AlZn4La2Ge3 [P-4m2, #115] by r2SCAN meta-GGA => real part ε1 of the complex permittivity for 633 nm light 2.6, ε″(633 nm) 24
C8H6ClN2S2 [P2_1, #4] by r2SCAN+rVV10 => ΔHf 0.0 eV/atom
AlGaCo4La2 [P-3m1, #164] by r2SCAN meta-GGA => resistivity × MFP, worst axis 20.0 ×10⁻¹⁶ Ω m², spin polarisation of the current 28 %
AlRu5Ta2B2 [P4/mbm, #127] by r2SCAN meta-GGA => volume per atom 13 A^3/atom
As4Se2S3 [C2/c, #15] by r2SCAN+rVV10 => volume per atom 26 A^3/atom
NbO(AsO4) [Pna21] by r2SCAN meta-GGA => size of the As NMR quadrupolar coupling CQ 13.7 MHz, highest nuclear quadrupole resonance frequency of arsenic 7.50 MHz
BaSrTiS4 [P21/m] by r2SCAN+rVV10 shifted to the HSE06 gap => refractive index in the long-wavelength limit 2.29, high-frequency dielectric constant ε∞ 5.24, index of refraction n for 589 nm light 2.43, long-wavelength refractive-index anisotropy 0.023, birefringence Δn at 589 nm 0.033, Abbe value 11
LiVH4P4O14 [P-1] by r2SCAN+U+rVV10 => volume per atom 10 A^3/atom